WF6 adsorbed on AlN(0001) with 3/4 ML F (three F per four top Al atoms), non-dissociative adsorption, θ = 1.00 nm⁻²; r2SCAN+rVV10 (remark: the slab has an unscreened polarization field; a bond of the surface opens); shortest bond from adsorbate W to surface F: 2.07 Å; shortest bond from adsorbate F to surface Al: 1.81 Å; largest change in W-F bond length on adsorption: 0.242 Å